Computed values

r2SCAN run on Cr4 S8 Sn1 in F-43m, No. 216, calculated at 300 K finished: median free path (heat carriers) = 140 nm, median speed (heat carriers) = 2.8 km/s, median lifetime (heat carriers) = 47 ps